compound  space group  case  method  remark  result
fergusonite LuNbO4  C2/c  Mn substituting for Lu, 1 in 4  mBEEF  doubtful: it includes the strain energy of another functional's geometry  energy of substitution 6.40 eV
ZrPd2Zn2  -  (100) film, about 11 Å thick (on the ordered crystal's own axes), with Au for the outermost Pd  TM  -  work function φ 4.62 eV
Sn3S4Se2  R3  two-dimensional structure, thickness of 3 layers  HSE06+D3  doubtful  CBM depth below vacuum 4.83 eV
LaGa6  P4/nbm  In substituting for Ga (5-fold site), 1 in 24  r2SCAN+SOC  -  D(E) averaged from about 0.4 eV below to about 0.4 eV above E_F 0.231 states/eV per atom
Cu2ZnSiS2Te2  C2  arsenic substituting for sulfur (As_S), 1 of 8 replaced  MACE-MPA-0 (machine-learned potential)  -  energy of substitution 1.03 eV
Ba5In2Sn  Fmmm  -  r2SCAN+SOC  -  D(E) averaged from about 0.4 eV below to about 0.4 eV above E_F 0.947 states/eV per atom
Au3VSe4  P-43m  neutral Se vacancy, 32-atom cell  HSE06  -  computed largest spacing between adjacent energy levels near the Fermi level 0.883 eV; computed energy gap between occupied and unoccupied states 0.883 eV
In2Si2O7  Fd-3m  platinum substituting for indium (Pt_In), 1 of 8 replaced  HSE06  -  computed largest spacing between adjacent energy levels near the Fermi level 2.494 eV; computed energy gap between occupied and unoccupied states 2.494 eV; net spin magnetization integrated over the cell 1 μ_B; largest atomic spin magnetic moment 0.553 μ_B
Ba2ZnNAs(010)  P2_1/m  8.3 Å slab  HSE06  -  valence band maximum below the vacuum level 3.20 eV
Ni5Al2Ge  C2/m  -  PBEsol  doubtful: the average over energy may be far from the value at the Fermi level itself, and can even change the other way  D(E) averaged from about 0.4 eV below to about 0.4 eV above E_F 0.576 states/eV per atom
Ti4Rh3  R-3  neutral titanium vacancy (V_Ti) (next to 8 Ti), simulation box of 28 atoms  optB88-vdW  -  D(E) averaged from about 0.4 eV below to about 0.4 eV above E_F 1.208 states/eV per atom
Zn2PBr  I-42d  -  AM05  -  elastic stiffness c44 23.95 GPa; Voigt-Reuss-Hill Poisson ratio ν_VRH 0.329; longitudinal wave velocity of the polycrystalline aggregate 4.052 km s⁻¹; S-wave velocity of the polycrystalline material 2.045 km s⁻¹; Debye temperature (elastic) 238.1 K